In at the Rh(111)/β-Si3N4(0001) coincidence interface, A = 1.56 nm² per solute, coincidence lattice of 25:3 surface meshes, azimuthal rotation 30°, Si3N4 strained by 2% and 2%
functional: RPBE
remark: not checked against measurements; an idealized interface, with no sites tried inside the Si3N4
segregation energy from a substitutional site in bulk Rh (negative if bound) (most stable site): -0.71 eV

solution equilibrium [Cr(C2H8NO)(OH)(H2O)4]^3+ <=> [Cr(C2H6NO)(H2O)4]^2+ + H2O + H^+ (water as solvent), ligand, in any protonation state: ethanolamine
functional: r2SCAN-D4/SMD//B3LYP-D4 with 12 explicit outer waters
remark: the same calculation in ωB97M-V/SMD missed its lab check; the method's mean absolute error on like measurements is 2.6 log units
pKa at 25 °C: -1.4

(2×2)-O/Ir(111), 0.25 ML in fcc hollow sites, band of the skeletal bend at CH bonded to two C and Pt (mixed with the skeletal bend at C bonded to three C and Pt; one mode per cell) at the reacting site after the step Pt(MeCp)Me3 → C9H15Pt* + H* (Pt(MeCp)Me3 dissociates at a C-H bond of the ring's methyl), 1.0 nm² per periodic cell
functional: PBEsol
remark: such values missed their lab check in r2SCAN+rVV10; the product may have lower forms
harmonic wavenumber: 516 cm-1

S-for-anion substituted Pca21 ZrO2, 6.25% of the anion sites, uniform switching with interconversion of polar and spacer layers, Zr32O60S4 supercell, no external stress
functional: r2SCAN+rVV10
mean travel of the anions relative to the cations: 0.599 Å
effective charge of an anion over its travel: -1.96 e

a free-standing (111) film of 6 cation layers cut from monoclinic (P21/c) ZrO2, bare, doped with 2 La for Zr and 1 O vacancy per 49 Å² cell, dopants in the outermost cation layer
functional: one-shot HSE06 on r2SCAN+rVV10 orbitals and geometries
remark: not checked against measurements
solution energy (taking up hexagonal La2O3 and giving off monoclinic ZrO2): -0.789 eV per La

In-Ga-O in the amorphous phase (In:Ga at. ratio 2:1), O atom (bonded to 3 In and 2 Ga; 3.26 Å from the defect) at an O vacancy holding one H (charge -1; as H on metal; the missing O was bonded to 2 In and 2 Ga; nearest metals In at 1.9 Å, Ga at 1.9 Å, Ga at 2.1 Å, In at 2.6 Å and Ga at 3.5 Å)
functional: r2SCAN
remark: such values missed their lab check; a learned potential made the glass; metals trap two of the electrons, and in HSE06 such forms are almost never as stable as charge +1
quadrupole coupling C_Q of ¹⁷O: 2.05 MHz
field-gradient asymmetry η: 0.64

hydroxylated monoclinic HfO2(-111), with 2.3 terminal OH, 2.3 bridging OH and 2.3 H2O per nm², surface Hf atom (bonded to 6 O, and to F of the adsorbate; 2.4 Å below the adsorbate-free surface's top heavy atom) beside reacted HF (split into F (on Hf) and H (on O)), coverage 0.76 per nm²
functional: r2SCAN ΔSCF on r2SCAN+rVV10 geometries
remark: its lab check passed, but had no case like this; other products may be lower; less sure for a transition metal in a compound
core-level Hf 4f7/2 binding-energy shift (relative to the substrate's own line): 0.21 eV
initial-state part of the Hf 4f7/2 shift (relative to the substrate's own line): 0.07 eV
final-state (screening) part of the Hf 4f7/2 shift (relative to the substrate's own line): 0.14 eV

SiH3CH2CHCH2(ads) → SiH2CH2CHCH2(ads) + H(ads) on NiSi(010) (Ni/Si termination, b < a < c)
functional: r2SCAN+rVV10//rev-vdW-DF2
remark: not checked against measurements
reaction energy (each species adsorbed separately): -0.43 eV

reaction H2* + I* → HI* + H* on Al-terminated Al3Ta(110) precovered with 6.5 I per nm², slab cell with a surface area of 1.4 nm²
functional: harmonic transition-state theory on r2SCAN+rVV10//rev-vdW-DF2
remark: the same calculation in rev-vdW-DF2 missed its lab check on clean surfaces' barriers; the surface itself rearranges; the layer rearranges into a lower form than its reference; the layer has a lower arrangement that the search missed; the layer rearranges into a higher form than its reference, and a lower one may exist; only an estimate, as no saddle converged
log10 of the backward rate constant in s⁻¹ (300 °C, per site at unit coverages): 1.5

O-O-bond-conserving cleavage of the Si-N bond of Si(NHSiH3)2(NH2)-NH2 by anionic HO2⁻ in water (cluster model of silicon nitride), associative attack at 1 molar etchant, with 3 more water molecules included explicitly
functional: PBE0-D3(BJ)/SMD//B3LYP-D4
remark: this method missed its lab check; in ωB97M-V/SMD it lies below a neighboring minimum, so is no barrier from that side
Gibbs energy of the third transition state relative to the separated reactants (Si-N breaks, 25 °C): 21.4 kJ/mol

gas-phase silylation reaction CrO2Cl2 + SiHCl3 → CrO2(SiCl3)Cl + HCl
functional: ωB97X-D3(BJ)
Cr-Cl distance (reacting bond in the first reactant): 2.11 Å
Cr-Cl Mayer bond order (reacting bond in the first reactant): 1.05
Hirshfeld charge on the Cr in the first reactant: 0.70 e
H-Si distance (reacting bond in the second reactant): 1.47 Å
H-Si Mayer bond order (reacting bond in the second reactant): 0.94

gaseous Sn(tBu)(NMe2), name: (tert-butyl)(dimethylamido)tin
functional: binary-encounter-Bethe (BEB) theory on G0W0 levels//ωB97X-D3(BJ)
remark: not checked against measurements
electron-impact ionization rate coefficient (Maxwellian electrons, kT = 2 eV): 1.3e-15 m³/s
electron-impact ionization rate coefficient (Maxwellian electrons, kT = 3 eV): 8e-15 m³/s
electron-impact ionization rate coefficient (Maxwellian electrons, kT = 5 eV): 4.3e-14 m³/s
electron-impact ionization rate coefficient (Maxwellian electrons, kT = 10 eV): 2e-13 m³/s

reaction chd* → cyclo[CH2CHCHCHCHCH]* + H* on Rh(111) precovered with 1.9 (MeCp) per nm², 1.57 nm² cell, chd: 1,3-cyclohexadiene
functional: rev-vdW-DF2
remark: the saddle is mainly another motion than the bond's breaking
C-H distance in the transition state (breaking bond): 1.16 Å
magnitude of the transition state's imaginary frequency (rigid slab): 138 cm-1
net Bader charge on the adsorbate in the transition state: -0.21 e
zero-point correction to the forward barrier: -0.04 eV

amorphous oxide with a metal composition of In:Ga:Zn = 1:2:1, O atom (bonded to 3 In and 1 Ga at 1.88 to 2.39 Å), defect-free, melt-quenched sample 8
functional: r2SCAN
remark: such values missed their lab check; a learned potential made the glass
quadrupole coupling C_Q of ¹⁷O: -2.30 MHz
field-gradient asymmetry η: 0.38

freestanding rutile-type SnO2 (P42/mnm) nanosheet with (110) faces and a thickness of 6 cation layers, dopants in the second cation layer: 1 Ge for Sn in a bare 2×1 cell of 43 Å²
functional: r2SCAN on r2SCAN+rVV10 geometries
remark: not checked against measurements
solution energy (taking up rutile GeO2 and giving off rutile SnO2): 0.476 eV per Ge
change on doping in the vacuum-level step (face near the dopants minus far face): 0.08 eV

MgSe2Zn [P-4m2, #115], interstitial Li, alloy with ordered site occupancies
functional: HSE06
distance from the Li atom to its nearest neighbour, Se (charge +1): 2.45 Å